Calculated properties

According to DFT-r2SCAN, an In atom (neighbours O at 2.05, 2.09, 2.11, 2.14 and 2.20 Å; nearest metal Zn at 2.95 Å) in amorphous 1:1:2 indium-gallium-zinc oxide (quenched structure 5, no defects) (remark: not checked against measurements; a learned potential made the glass) has an In 1s XPS binding energy shift (initial-state approximation) referenced to the mean of all In sites in the defect-free film of -0.05 eV.
At the DFT-r2SCAN level, Mo [Im-3m] (under uniaxial tension along [111], all other stress components relaxed) shows an initial modulus of elasticity of 268 GPa.
According to r²SCAN+rVV10, the reaction N-H* + MoO2Cl2 → N-MoO2Cl* + HCl at a full inhibitor layer of CF3COOH (bound by CF3COOH + NH2* → C2O2F3* + NH3; 3.4 per nm²), less one molecule per cell, on a-Si<sub>3</sub>N<sub>4</sub> with 4.3 NH<sub>2</sub>/nm² and 4.3 NH/nm² (1.16 nm² surface unit cell) (remark: one patch of a glass that a learned potential made; the slab has a lower form) has a transition-state Bader charge of the reacting N atom of -1.64 e, a transition-state Bader charge of the reacting H atom of 0.41 e, a transition-state Bader charge of the reacting Mo atom of 2.53 e and a transition-state Bader charge of the reacting Cl atom of -0.51 e.
According to ωB97M-V/SMD//B3LYP-D4 with no outer waters, the aqueous conversion of [Hf(H2PO2)(OH)3(H2O)2] (distorted octahedral, singlet, ligand bound by 1 O) to [Hf(H2PO2)(OH)3(H2O)3] (pentagonal bipyramidal, singlet, ligand bound by 1 O) (balanced by liquid water; ligand, in any protonation state: hypophosphite) (remark: not checked against measurements) has a standard Gibbs energy difference (products − reactants) at 25 °C of 26.1 kJ/mol.
According to ωB97M-V//ωB97X-D3(BJ), the dissociation of WF<sub>4</sub>(NH<sub>2</sub>) into WF<sub>3</sub>(NH<sub>2</sub>) and F in the gas phase (remark: not checked against measurements) has a bond dissociation energy at 0 K of 5.25 eV.
According to r²SCAN+rVV10, the etch step (*Si)GeH2Cl → *SiH + GeHCl(g) (GeHCl leaving) on hydrogen-terminated silicon (111) with one Si-H bond per top-layer atom (1.15 nm² supercell) (remark: the saddle covers only part of the step) has a difference in outward supercell dipole between the transition state and the starting surface (TS minus surface) of -0.06 e Å, a Hirshfeld charge of the reacting Si in the TS of 0.05 e, a Hirshfeld charge of the reacting Ge in the TS of 0.17 e and a Hirshfeld charge of the reacting H in the TS of -0.06 e.
According to DD-r²SCAN, a C<sub>O</sub>-V<sub>O</sub> pair in ferroelectric orthorhombic HfO<sub>2</sub> (lowest-energy structure taken separately for each charge) (remark: not checked against measurements) has a lowest eigenvalue of the elastic dipole tensor in charge state 0 (positive for lattice expansion) of -4.8 eV, an intermediate eigenvalue of the elastic dipole tensor in charge state 0 (positive for lattice expansion) of 10.0 eV and a largest principal value of the elastic dipole tensor in charge state 0 (positive for lattice expansion) of 15.9 eV.
At the r²SCAN with semicore states level, an O atom (bonded to 1 In, 1 Ga and 2 Zn at 1.84 to 2.51 Å) in amorphous InGaZnO4 (defect-free, quenched sample 8) (remark: such values missed their lab check; a learned potential made the glass) shows a NQCC C_Q for ¹⁷O of 2.62 MHz.
At the DFT-r2SCAN level, Er-doped layered hexagonal GaN (4.17% of cation sites, layers held flat) (zero stress, one Ga<sub>46</sub>Er<sub>2</sub>N<sub>48</sub> special quasirandom structure (SQS)) (remark: not checked against measurements) shows a unit-cell parameter a of 3.331 Å and a unit-cell edge c of 4.747 Å.
At the transition-state theory on optB88-vdW//r²SCAN+rVV10 (no better than guessing on published processes) level, the initial uptake of MoCl5 after the inhibitor pyridine (100 Pa; a full layer wherever it stays) on bare Mo(110) surface relative to amorphous TiO<sub>2</sub> with 4.1 OH nm⁻² (precursor gas at 10 Pa) (remark: r2SCAN+rVV10 missed its lab check on sticking probabilities; first steps on ideal surfaces, not a film's selectivity; one patch of a glass that a learned potential made; the limits are for a further step that takes 1 s or no time; this approach missed its lab check on selectivity; uptake on Mo(110) may be too high) shows a lower bound on log10(r<sub>uptake</sub> on Mo(110) / r<sub>uptake</sub> on TiO<sub>2</sub>) at 400 °C of -6.5, a lower bound on log10(r<sub>uptake</sub> on Mo(110) / r<sub>uptake</sub> on TiO<sub>2</sub>) at 550 °C of -7.9, an orders of magnitude by which uptake on Mo(110) is faster than on TiO<sub>2</sub> at 400 °C, upper limit of 0.2 and an orders of magnitude by which uptake on Mo(110) is faster than on TiO<sub>2</sub> at 550 °C, upper limit of 0.8.
At the HSE06 + Boltzmann transport with a constant relaxation time level, C15 ScNi<sub>2</sub> (r2SCAN-optimized geometry) (remark: the same calculation in r2SCAN missed its lab check on Hall coefficients for a constant mean free path) shows an ordinary low-field Hall coefficient R<sub>H</sub> at 295 K (negative for electrons) of 1.95 ×10⁻¹⁰ m³/C.
According to DFT-HSE06, a Mg<sub>Al</sub>-H<sub>i</sub> pair in wurtzite AlN [P6<sub>3</sub>mc] (lowest-energy structure taken separately for each charge) (remark: not checked against measurements) has a P<sub>min</sub> (q = +1, E<sub>F</sub> at VBM), lowest principal value of the elastic dipole tensor P<sub>ij</sub> (P > 0 for expansion) of 6.3 eV, an intermediate principal double-force moment of the defect (elastic dipole, positive = expansive), charge +1, Fermi level at the top of the valence band of 10.3 eV and a largest principal value of the elastic dipole tensor in charge state +1 with the Fermi level at the VBM (positive for lattice expansion) of 12.3 eV.
According to ωB97X-D3(BJ), gaseous Ni(C2H4)(CO)2⁻ (doublet, anion of: dicarbonyl(ethylene)nickel) has a distance from the Ni centre to the nearest ligand C atom of 1.767 Å, a longest Ni(center)–C(ligand) distance of 1.998 Å, a C-Ni-C bond angle of 116 deg and a C-Ni-C2H4 angle of 122 degrees.
According to optB88-vdW//rev-vdW-DF2, the reaction cyclo[C(CH2CH3)(O)CCCCH]* → CH3CH2C(C)(O)CHCC* on Ru(10-15) (remark: the same calculation in rev-vdW-DF2 missed its lab check; the barrier may be too low, as DFT didn't follow the whole path) has an activation energy from the adsorbed reactant of 0.27 eV.
At the ωB97M-V//ωB97X-D3(BJ) level, an intermediate of the gas-phase oxidative addition Rh(C2H4)Cp + H2 → RhH2(C2H4)Cp (singlet state, after bond formation but before bond cleavage) (remark: not checked against measurements) shows a ΔH_298 with respect to the isolated reactants of -100.0 kJ/mol.
According to r²SCAN+rVV10, an F atom (bonded to Ge; accepting an H bond from O; one of 3 alike) of intact adsorbed GeF4 on SiO<sub>2</sub>(101) (α-cristobalite, single SiOH: 4.9 nm⁻²) (coverage 0.61 × 10¹⁴ cm⁻²) (remark: at best metastable, as a reacted form is lower) has a F-Ge bond distance of 1.72 Å, a H-to-acceptor distance in the hydrogen bond received from oxygen of 2.11 Å and a vertical position with respect to the top non-H surface atom prior to adsorption of 1.0 Å.